Calculated properties

orthorhombic lithium thioindate (Pna2$_{1}$, no. 33) | HSE06 with spin-orbit coupling | HSE06 direct–fundamental gap difference including SOC 0.00 eV | decrease in the HSE06 bandgap on including SOC 0.03 eV
galenobismutite (Bi$_{2}$PbS$_{4}$) | HSE06 with spin-orbit coupling | HSE06 direct–fundamental gap difference including SOC 0.10 eV | decrease in the HSE06 bandgap on including SOC 0.48 eV
orthorhombic InRb$_{3}$Sb$_{2}$ (Ibam, no. 72) | HSE06 with spin-orbit coupling | HSE06 direct–fundamental gap difference including SOC 0.00 eV | decrease in the HSE06 bandgap on including SOC 0.12 eV
orthorhombic silver indium sulfide | HSE06 with spin-orbit coupling | HSE06 direct–fundamental gap difference including SOC 0.00 eV | decrease in the HSE06 bandgap on including SOC 0.01 eV
cubic ordered In$_{0.75}$Ga$_{0.25}$P (P$\bar{4}$3m, no. 215) | HSE06 with spin-orbit coupling | HSE06 direct–fundamental gap difference including SOC 0.00 eV | decrease in the HSE06 bandgap on including SOC 0.04 eV
CaPbTe2 (P4/mmm) | HSE06 with spin-orbit coupling | HSE06 direct–fundamental gap difference including SOC 0.00 eV | decrease in the HSE06 bandgap on including SOC 1.04 eV
2H-WSe2 (P63/mmc) | HSE06 with spin-orbit coupling | HSE06 direct–fundamental gap difference including SOC 0.28 eV | decrease in the HSE06 bandgap on including SOC 0.09 eV
LaAlTeO6 (P312) | HSE06 with spin-orbit coupling | HSE06 direct–fundamental gap difference including SOC 0.27 eV | decrease in the HSE06 bandgap on including SOC 0.01 eV